{"compound": "monoclinic ZrO2", "space_group": "P21/c", "system": "Mg on Zr's site next to Y on Zr's site, charge 0, spin 1/2, about C1 symmetry, nucleus: Zr with 7 O at 2.11 to 2.28 Å, 3.12 Å from the atom with the most spin", "method": "DD-PBE0 on HSE06 geometries", "remark": "the isotropic part is numerically unsure by about 3 MHz; the isotropic part lacks core polarization", "⁹¹Zr isotropic hyperfine coupling constant [MHz]": 3.37}
{"compound": "HfZrO4", "space_group": "Pc", "system": "Ga on Hf's site next to Si on Hf's site, polar orthorhombic phase, Hf and Zr in alternate (001) planes, charge 0, spin 1/2, about C1 symmetry, nucleus: Zr with 7 O at 2.04 to 2.33 Å, 3.45 Å from the atom with the most spin", "method": "PBEsol on HSE06 geometries", "remark": "a lower, rearranged state exists; the isotropic part is numerically unsure by about 3 MHz; the isotropic part lacks core polarization", "⁹¹Zr isotropic hyperfine coupling constant [MHz]": 4.73}
{"compound": "ZrSiO4 (zirconium orthosilicate)", "space_group": "I4_1/amd", "system": "Zr vacancy defect adjacent to P substituting for Si, charge 0, spin 1/2, about C1 symmetry, nucleus: Zr with 8 O at 1.97 to 2.38 Å, 2.38 Å from the atom with the most spin", "method": "HSE06 hybrid DFT", "remark": "this charge is never the stable one; the isotropic part is numerically unsure by about 3 MHz; the isotropic part lacks core polarization", "⁹¹Zr isotropic hyperfine coupling constant [MHz]": 7.43}
{"compound": "wurtzite AlN", "space_group": "P63mc", "system": "Mg on Al's site next to Zr on Al's site, charge +1, spin 1/2, about Cs symmetry, nucleus: Zr with 5 N at 2.03 to 2.91 Å, part of the defect, 5.03 Å from the atom with the most spin", "method": "HSE06 hybrid DFT", "remark": "the isotropic part is numerically unsure by about 3 MHz; rough, as it's sensitive to the k-mesh; the isotropic part lacks core polarization", "⁹¹Zr isotropic hyperfine coupling constant [MHz]": -4.56}